Calculated properties

Task: estimate the rev-vdW-DF2 result for Pt adlayer on PtSi(011) with Si termination, indexed with b < a < c (1.58 nm² cell) (remark: not checked against measurements; lies above a mixture of thinner and denser layers in rev-vdW-DF2).
Answer: E_f per adsorbate at 2.5 nm⁻² (average, referenced to bulk Pt) 0.22 eV

Task: estimate the RPBE//rev-vdW-DF2 result for ethylcyclopentadienyl on the Rh(111) surface (1.01 nm² cell) (remark: not checked against measurements; a forced packing, past saturation).
Answer: mean reaction energy per adsorbate for forming the adlayer from CH4(g) and H2(g), at 4.0 nm⁻² 8.90 eV

Task: estimate the RPBE//rev-vdW-DF2 result for SiH3* on Co/Si-terminated CoSi2(110) (1.21 nm² cell) (remark: not checked against measurements).
Answer: mean reaction energy per adsorbate for forming the adlayer from SiH4(g) and H2(g), at 0.8 nm⁻² -0.58 eV, mean reaction energy per adsorbate for forming the adlayer from SiH4(g) and H2(g), at 2.5 nm⁻² -0.59 eV, mean reaction energy per adsorbate for forming the adlayer from SiH4(g) and H2(g), at 3.3 nm⁻² -0.57 eV, mean reaction energy per adsorbate for forming the adlayer from SiH4(g) and H2(g), at 4.1 nm⁻² -0.54 eV, mean reaction energy per adsorbate for forming the adlayer from SiH4(g) and H2(g), at 4.9 nm⁻² -0.52 eV and mean reaction energy per adsorbate for forming the adlayer from SiH4(g) and H2(g), at 5.8 nm⁻² -0.33 eV

Q: What does optB88-vdW//rev-vdW-DF2 give for an adlayer of MoCp on Mo(111) (1.55 nm² cell) (remark: not checked against measurements)?
A: The average formation energy per adsorbate at a coverage of 0.6 nm⁻², relative to bulk Mo and gas-phase CH4 and H2 is 3.36 eV, the average formation energy per adsorbate at a coverage of 1.3 nm⁻², relative to bulk Mo and gas-phase CH4 and H2 is 3.39 eV, the average formation energy per adsorbate at a coverage of 1.9 nm⁻², relative to bulk Mo and gas-phase CH4 and H2 is 3.52 eV, the average formation energy per adsorbate at a coverage of 2.6 nm⁻², relative to bulk Mo and gas-phase CH4 and H2 is 3.56 eV, the average formation energy per adsorbate at a coverage of 3.2 nm⁻², relative to bulk Mo and gas-phase CH4 and H2 is 3.86 eV and the average formation energy per adsorbate at a coverage of 3.9 nm⁻², relative to bulk Mo and gas-phase CH4 and H2 is 4.19 eV.

Q: What does r²SCAN+rVV10//rev-vdW-DF2 give for a layer of atomically adsorbed Br on the (010) facet of ScSi terminated by scandium and silicon (indexed with c < a < b) (1.16 nm² cell) (remark: not checked against measurements; at best metastable in rev-vdW-DF2; the program warned about an electronic state)?
A: The average formation energy per adsorbed species at 9.5 per square nanometre, relative to Br2 in the gas phase is -2.27 eV.

Task: estimate the optB88-vdW//rev-vdW-DF2 result for Si adatom layer on the (0001) face of cobalt (0.85 nm² cell) (remark: not checked against measurements; lies above a mixture of thinner and denser layers in rev-vdW-DF2).
Answer: mean reaction energy per adsorbate for forming the adlayer from SiH4(g) and H2(g), at 4.7 nm⁻² -0.65 eV, mean reaction energy per adsorbate for forming the adlayer from SiH4(g) and H2(g), at 7.1 nm⁻² -0.69 eV and mean reaction energy per adsorbate for forming the adlayer from SiH4(g) and H2(g), at 9.4 nm⁻² -0.70 eV

Task: estimate the r²SCAN+rVV10//rev-vdW-DF2 result for Cl adlayer on the mixed Al/Sc-terminated Al3Sc(111) surface (1.16 nm² cell) (remark: not checked against measurements).
Answer: average formation energy per adsorbed species at 0.9 per square nanometre, relative to Cl2 in the gas phase -2.76 eV, average formation energy per adsorbed species at 3.4 per square nanometre, relative to Cl2 in the gas phase -2.74 eV, average formation energy per adsorbed species at 5.2 per square nanometre, relative to Cl2 in the gas phase -2.69 eV, average formation energy per adsorbed species at 6.9 per square nanometre, relative to Cl2 in the gas phase -2.63 eV, average formation energy per adsorbed species at 8.6 per square nanometre, relative to Cl2 in the gas phase -2.59 eV and average formation energy per adsorbed species at 10.3 per square nanometre, relative to Cl2 in the gas phase -2.56 eV

Task: estimate the optB88-vdW//rev-vdW-DF2 result for CH3C* on Al/Rh-terminated RhAl(110) (1.01 nm² cell) (remark: not checked against measurements).
Answer: mean reaction energy per adsorbate for forming the adlayer from CH4(g) and H2(g), at 7.9 nm⁻² 2.56 eV, mean reaction energy per adsorbate for forming the adlayer from CH4(g) and H2(g), at 8.9 nm⁻² 2.66 eV and mean reaction energy per adsorbate for forming the adlayer from CH4(g) and H2(g), at 9.9 nm⁻² 2.76 eV

Task: estimate the r²SCAN+rVV10//rev-vdW-DF2 result for an adlayer of acac on Al/Ir-terminated IrAl(110) (1.79 nm² cell, acac: acetylacetonate) (remark: not checked against measurements).
Answer: mean formation energy per adsorbate at 0.6 per nm², referenced to CH4(g), H2O(g) and H2(g) 4.32 eV, mean formation energy per adsorbate at 1.1 per nm², referenced to CH4(g), H2O(g) and H2(g) 4.26 eV, mean formation energy per adsorbate at 1.7 per nm², referenced to CH4(g), H2O(g) and H2(g) 4.43 eV, mean formation energy per adsorbate at 2.2 per nm², referenced to CH4(g), H2O(g) and H2(g) 4.53 eV, mean formation energy per adsorbate at 2.8 per nm², referenced to CH4(g), H2O(g) and H2(g) 4.59 eV and mean formation energy per adsorbate at 3.4 per nm², referenced to CH4(g), H2O(g) and H2(g) 4.96 eV

Task: estimate the r²SCAN+rVV10//rev-vdW-DF2 result for an adlayer of N(CH3)2 on Si/Ti-terminated Ti5Si3(0001) (1.44 nm² cell) (remark: not checked against measurements; run without spin, with rev-vdW-DF2's change with spin added; the program warned about an electronic state).
Answer: mean formation energy per adsorbate at 0.7 per nm², referenced to CH4(g), NH3(g) and H2(g) 0.31 eV, mean formation energy per adsorbate at 1.4 per nm², referenced to CH4(g), NH3(g) and H2(g) 0.33 eV, mean formation energy per adsorbate at 2.1 per nm², referenced to CH4(g), NH3(g) and H2(g) 0.41 eV, mean formation energy per adsorbate at 2.8 per nm², referenced to CH4(g), NH3(g) and H2(g) 0.62 eV, mean formation energy per adsorbate at 3.5 per nm², referenced to CH4(g), NH3(g) and H2(g) 0.76 eV and mean formation energy per adsorbate at 5.6 per nm², referenced to CH4(g), NH3(g) and H2(g) 1.39 eV

Task: estimate the optB88-vdW//rev-vdW-DF2 result for N adatoms on the mixed Ru–Si-terminated (110) surface of CsCl-type RuSi (0.97 nm² cell) (remark: not checked against measurements; the surface itself rearranges).
Answer: average formation energy per adsorbed species at 6.2 per square nanometre, relative to N2 in the gas phase -0.11 eV, average formation energy per adsorbed species at 8.2 per square nanometre, relative to N2 in the gas phase -0.09 eV, average formation energy per adsorbed species at 12.3 per square nanometre, relative to N2 in the gas phase -0.04 eV, average formation energy per adsorbed species at 14.4 per square nanometre, relative to N2 in the gas phase 0.06 eV and average formation energy per adsorbed species at 16.5 per square nanometre, relative to N2 in the gas phase 0.13 eV

Q: What does r²SCAN+rVV10//rev-vdW-DF2 give for an adlayer of N(CH3)2 on Al-terminated θ-CuAl2(001) (1.46 nm² cell) (remark: not checked against measurements; the surface itself rearranges)?
A: The mean formation energy per adsorbate at 4.8 per nm², referenced to CH4(g), NH3(g) and H2(g) is 1.20 eV and the mean formation energy per adsorbate at 5.5 per nm², referenced to CH4(g), NH3(g) and H2(g) is 1.35 eV.

Task: estimate the optB88-vdW//rev-vdW-DF2 result for a layer of adsorbed CHC on Ni/Si-terminated NiSi(010) (lattice parameters b < a < c) (1.16 nm² cell) (remark: not checked against measurements; the surface itself rearranges; at best metastable in rev-vdW-DF2; may be far too high, as forms that rebuild the surface were set aside).
Answer: mean reaction energy per adsorbate for forming the adlayer from CH4(g) and H2(g), at 12.1 nm⁻² 3.97 eV

Q: What does r²SCAN+rVV10//rev-vdW-DF2 give for an overlayer of CHC on Si-terminated Mo5Si3(110) (1.01 nm² cell) (remark: not checked against measurements)?
A: The mean reaction energy per adsorbate for forming the adlayer from CH4(g) and H2(g), at 1.0 nm⁻² is 3.08 eV, the mean reaction energy per adsorbate for forming the adlayer from CH4(g) and H2(g), at 3.0 nm⁻² is 3.27 eV and the mean reaction energy per adsorbate for forming the adlayer from CH4(g) and H2(g), at 4.0 nm⁻² is 3.42 eV.

Task: estimate the rev-vdW-DF2 result for N adatom layer on the (10-15) face of ruthenium (1.35 nm² cell) (remark: the surface itself rearranges; lies above a mixture of thinner and denser layers in rev-vdW-DF2).
Answer: average formation energy per adsorbed species at 17.7 per square nanometre, relative to N2 in the gas phase 0.15 eV

Task: estimate the optB88-vdW//rev-vdW-DF2 result for the CH3C* adlayer on Si-terminated ZrSi2(021) (cell axes c < a < b) (0.92 nm² cell) (remark: not checked against measurements; lies above a mixture of thinner and denser layers in rev-vdW-DF2).
Answer: mean reaction energy per adsorbate for forming the adlayer from CH4(g) and H2(g), at 7.6 nm⁻² 2.09 eV

Task: estimate the r²SCAN+rVV10//rev-vdW-DF2 result for an adsorbed layer of carbon atoms on the Si termination of C49-TiSi2(021) (lattice constants a < c < b) (1.36 nm² cell) (remark: not checked against measurements; lies above a mixture of thinner and denser layers in rev-vdW-DF2).
Answer: mean reaction energy per adsorbate for forming the adlayer from CH4(g) and H2(g), at 4.4 nm⁻² 1.64 eV

Task: estimate the RPBE//rev-vdW-DF2 result for an adlayer of atomic F on Co/Si-terminated CoSi(100) (1.17 nm² cell) (remark: not checked against measurements; the surface itself rearranges; at best metastable in rev-vdW-DF2; may include the slab's own magnetism).
Answer: average formation energy per adsorbed species at 7.7 per square nanometre, relative to F2 in the gas phase -3.23 eV

Q: What does optB88-vdW//rev-vdW-DF2 give for an adlayer of atomic H on Si-terminated TiSi(210) (axes b < c < a) (0.97 nm² cell) (remark: not checked against measurements)?
A: The average formation energy per adsorbed species at 1.0 per square nanometre, relative to H2 in the gas phase is -0.21 eV, the average formation energy per adsorbed species at 4.1 per square nanometre, relative to H2 in the gas phase is -0.20 eV, the average formation energy per adsorbed species at 6.2 per square nanometre, relative to H2 in the gas phase is -0.13 eV, the average formation energy per adsorbed species at 8.2 per square nanometre, relative to H2 in the gas phase is -0.12 eV, the average formation energy per adsorbed species at 10.3 per square nanometre, relative to H2 in the gas phase is -0.12 eV and the average formation energy per adsorbed species at 12.3 per square nanometre, relative to H2 in the gas phase is -0.12 eV.

Task: estimate the r²SCAN+rVV10//rev-vdW-DF2 result for an adlayer of atomic Si on Si-terminated tetragonal WSi2(112) (1.24 nm² cell) (remark: not checked against measurements).
Answer: mean reaction energy per adsorbate for forming the adlayer from SiH4(g) and H2(g), at 0.8 nm⁻² -0.06 eV, mean reaction energy per adsorbate for forming the adlayer from SiH4(g) and H2(g), at 2.4 nm⁻² -0.07 eV, mean reaction energy per adsorbate for forming the adlayer from SiH4(g) and H2(g), at 4.8 nm⁻² -0.13 eV and mean reaction energy per adsorbate for forming the adlayer from SiH4(g) and H2(g), at 12.1 nm⁻² 0.03 eV

Task: estimate the RPBE//rev-vdW-DF2 result for chlorine adatom layer on the silicon-terminated NbSi2(10-12) surface (1.53 nm² cell) (remark: not checked against measurements; the surface itself rearranges; may be far too high, as forms that rebuild the surface were set aside).
Answer: average formation energy per adsorbed species at 12.4 per square nanometre, relative to Cl2 in the gas phase -1.07 eV

Task: estimate the RPBE//rev-vdW-DF2 result for Ir(211) bearing an acac adlayer (1.82 nm² cell, acac: acetylacetonate) (remark: not checked against measurements; lies above a mixture of thinner and denser layers in rev-vdW-DF2).
Answer: mean formation energy per adsorbate at 3.3 per nm², referenced to CH4(g), H2O(g) and H2(g) 6.67 eV

Task: estimate the rev-vdW-DF2 result for H adlayer on the mixed Al/Co-terminated CoAl(110) surface (0.91 nm² cell) (remark: not checked against measurements).
Answer: average formation energy per adsorbed species at 1.1 per square nanometre, relative to H2 in the gas phase -0.74 eV, average formation energy per adsorbed species at 4.4 per square nanometre, relative to H2 in the gas phase -0.73 eV, average formation energy per adsorbed species at 6.6 per square nanometre, relative to H2 in the gas phase -0.70 eV, average formation energy per adsorbed species at 8.8 per square nanometre, relative to H2 in the gas phase -0.68 eV, average formation energy per adsorbed species at 13.2 per square nanometre, relative to H2 in the gas phase -0.53 eV and average formation energy per adsorbed species at 15.4 per square nanometre, relative to H2 in the gas phase -0.47 eV

Q: What does rev-vdW-DF2 give for an adlayer of CN on Al-terminated Al3Ta(110) (1.4 nm² cell) (remark: not checked against measurements; the surface itself rearranges; lies above a mixture of thinner and denser layers in rev-vdW-DF2)?
A: The mean formation energy per adsorbate at 2.9 per nm², referenced to CH4(g), NH3(g) and H2(g) is 2.13 eV.

Task: estimate the rev-vdW-DF2 result for atomic P overlayer on the Si-terminated (112) plane of MoSi2 with tetragonal crystal structure (1.24 nm² cell) (remark: not checked against measurements; the surface itself rearranges; may be far too high, as forms that rebuild the surface were set aside).
Answer: mean reaction energy per adsorbate for forming the adlayer from PH3(g) and H2(g), at 14.5 nm⁻² -0.55 eV

Q: What does RPBE//rev-vdW-DF2 give for Al(CH3) on W(110) (1.14 nm² cell) (remark: not checked against measurements; a forced packing, past saturation)?
A: The average formation energy per adsorbate at a coverage of 11.4 nm⁻², relative to bulk Al and gas-phase CH4 and H2 is 0.20 eV and the average formation energy per adsorbate at a coverage of 12.3 nm⁻², relative to bulk Al and gas-phase CH4 and H2 is 0.52 eV.

Task: estimate the r²SCAN+rVV10//rev-vdW-DF2 result for the CH adlayer on the N-terminated ε-TaN(10-11) surface (1.12 nm² cell) (remark: not checked against measurements).
Answer: mean reaction energy per adsorbate for forming the adlayer from CH4(g) and H2(g), at 0.9 nm⁻² 0.22 eV, mean reaction energy per adsorbate for forming the adlayer from CH4(g) and H2(g), at 3.6 nm⁻² 0.26 eV, mean reaction energy per adsorbate for forming the adlayer from CH4(g) and H2(g), at 4.5 nm⁻² 0.69 eV, mean reaction energy per adsorbate for forming the adlayer from CH4(g) and H2(g), at 5.4 nm⁻² 1.02 eV, mean reaction energy per adsorbate for forming the adlayer from CH4(g) and H2(g), at 7.1 nm⁻² 1.43 eV and mean reaction energy per adsorbate for forming the adlayer from CH4(g) and H2(g), at 8.9 nm⁻² 1.69 eV

Q: What does RPBE//rev-vdW-DF2 give for bromine adatom layer on the silicon-terminated TaSi2(10-12) surface (1.53 nm² cell) (remark: not checked against measurements; the surface itself rearranges; may be far too high, as forms that rebuild the surface were set aside)?
A: The average formation energy per adsorbed species at 9.8 per square nanometre, relative to Br2 in the gas phase is -0.90 eV and the average formation energy per adsorbed species at 10.5 per square nanometre, relative to Br2 in the gas phase is -0.81 eV.

Q: What does r²SCAN+rVV10//rev-vdW-DF2 give for an adlayer of atomic C on Al/Ru-terminated RuAl(110) (1.01 nm² cell) (remark: not checked against measurements; the surface itself rearranges; at best metastable in rev-vdW-DF2; the slab's lower magnetic state isn't used)?
A: The mean reaction energy per adsorbate for forming the adlayer from CH4(g) and H2(g), at 11.8 nm⁻² is 2.70 eV.

Task: estimate the optB88-vdW//rev-vdW-DF2 result for a MeC(NMe)2 adsorbate layer on Cu(111) (1.41 nm² cell, Me-amd: N,N'-dimethylacetamidinate) (remark: not checked against measurements).
Answer: mean formation energy per adsorbate at 0.7 per nm², referenced to CH4(g), NH3(g) and H2(g) 3.59 eV, mean formation energy per adsorbate at 1.4 per nm², referenced to CH4(g), NH3(g) and H2(g) 3.59 eV, mean formation energy per adsorbate at 2.1 per nm², referenced to CH4(g), NH3(g) and H2(g) 3.54 eV, mean formation energy per adsorbate at 2.8 per nm², referenced to CH4(g), NH3(g) and H2(g) 3.55 eV, mean formation energy per adsorbate at 3.5 per nm², referenced to CH4(g), NH3(g) and H2(g) 3.68 eV and mean formation energy per adsorbate at 4.3 per nm², referenced to CH4(g), NH3(g) and H2(g) 4.15 eV

Q: What does r²SCAN+rVV10//rev-vdW-DF2 give for an adlayer of NH on Ni-terminated δ-Ni2Si(100) (axes b < a < c) (1.05 nm² cell) (remark: not checked against measurements; the surface itself rearranges)?
A: The mean reaction energy per adsorbate for forming the adlayer from NH3(g) and H2(g), at 11.5 nm⁻² is 0.36 eV and the mean reaction energy per adsorbate for forming the adlayer from NH3(g) and H2(g), at 13.4 nm⁻² is 0.48 eV.

Q: What does r²SCAN+rVV10//rev-vdW-DF2 give for an adlayer of CHC on Si-terminated IrSi(011) (axes b < a < c) (1.57 nm² cell) (remark: not checked against measurements; the surface itself rearranges; lies above a mixture of thinner and denser layers in rev-vdW-DF2)?
A: The mean reaction energy per adsorbate for forming the adlayer from CH4(g) and H2(g), at 6.4 nm⁻² is 3.90 eV and the mean reaction energy per adsorbate for forming the adlayer from CH4(g) and H2(g), at 11.4 nm⁻² is 4.31 eV.